Q: What does PBEsol give for potassium scandium telluride (KScTe$_2$) (No. 166)?
A: The harmonic average of the effective mass of holes over crystal directions is 0.263 mₑ.

Q: What does rVV10 give for C6N6O3 (P21) (+2.25% biaxial strain in the (001) plane) (remark: doubtful: the cell isn't fully relaxed)?
A: The harmonic average of the effective mass of holes over crystal directions is 3.740 mₑ, the strain energy is 0.512 meV/atom and the direction-averaged in-plane stress σ$_{ip}$ (positive for tension) is 0.263 GPa.

Q: What does r²SCAN+D3(BJ) give for ordered Ga$_{0.625}$Al$_{0.375}$Te$_{0.375}$Se$_{0.625}$ (No. 156) (shear strain of +3.6% between the [11$\bar{2}$0] and [1$\bar{1}$00] directions)?
A: The harmonic average of the effective mass of holes over crystal directions is 0.291 mₑ, the strain energy is 3.700 meV/atom and the shear stress σ$_s$ is 1.243 GPa.

Task: estimate the LDA result for C$_{10}$H$_{14}$O$_4$Pt (No. 2) (at 3 GPa).
Answer: harmonic average of the effective mass of holes over crystal directions 1.459 mₑ

Q: What does PBEsol give for Mg2 Pb3 S3 Se2 (No. 44) ((001) in-plane biaxial strain of -1%)?
A: The harmonic average of the effective mass of holes over crystal directions is 0.229 mₑ, the strain energy is 1.750 meV/atom and the direction-averaged in-plane stress σ$_{ip}$ (positive for tension) is -1.156 GPa.

Q: What does r²SCAN+D4 give for beta-gallium(II) sulfide (uniaxially strained by -1.5% along [11$\bar{2}$0])?
A: The harmonic average of the effective mass of holes over crystal directions is 0.545 mₑ.

Q: What does PBEsol give for the Cs-Mg-Cd-Bi compound CsMg$_3$CdBi$_3$ (No. 25)?
A: The harmonic average of the effective mass of holes over crystal directions is 0.528 mₑ, the G$_{VRH}$ is 13.03 GPa, the E$_{VRH}$ is 32.84 GPa, the Hill-averaged Poisson ratio is 0.260 and the polycrystalline P-wave velocity is 2.591 km s⁻¹.

Task: estimate the LAK result for H4Hg2N2BrCl (Pmm2) (-2.4% biaxial strain in the (001) plane).
Answer: harmonic average of the effective mass of holes over crystal directions 0.842 mₑ

Task: estimate the r²SCAN+rVV10 result for strontium platinum oxide (SrPtO$_3$) (No. 194).
Answer: harmonic average of the effective mass of holes over crystal directions 1.742 mₑ

Task: estimate the SCAN result for In2Al5P3As4 (R3m).
Answer: harmonic average of the effective mass of holes over crystal directions 0.271 mₑ

Q: What does optB88-vdW give for Al3 As3 Ga3 P1 Sb2 (No. 8) (uniaxially strained by +1.5% along [100])?
A: The harmonic average of the effective mass of holes over crystal directions is 0.166 mₑ.

Q: What does rev-vdW-DF2 give for gallium dibromide (No. 12)?
A: The harmonic average of the effective mass of holes over crystal directions is 0.974 mₑ and the median optical excitation energy is 5.966 eV.

Task: estimate the LAK result for KH2PO3S (Cm) (+2% biaxial strain in the (001) plane).
Answer: harmonic average of the effective mass of holes over crystal directions 6.077 mₑ, strain energy 1.929 meV/atom and direction-averaged in-plane stress σ$_{ip}$ (positive for tension) 1.379 GPa

Q: What does MS0 give for wurtzite magnesium telluride (uniaxially strained by -3% along [11$\bar{2}$0])?
A: The harmonic average of the effective mass of holes over crystal directions is 0.565 mₑ, the strain energy is 4.012 meV/atom and the σ$_{uniaxial}$ (tensile > 0) is -1.266 GPa.

Task: estimate the GLLB-SC result for Rb2TeCl4Br2 (I4/mmm) (+1.6% uniaxial strain along [110]).
Answer: harmonic average of the effective mass of holes over crystal directions 1.541 mₑ

Q: What does PBEsol give for Cs2Sr2PAs (P4mm)?
A: The harmonic average of the effective mass of holes over crystal directions is 0.925 mₑ, the G$_{VRH}$ is 8.62 GPa, the E$_{VRH}$ is 22.58 GPa, the elastic constant C$_{11}$ is 37.89 GPa and the elastic constant C$_{12}$ is 6.10 GPa.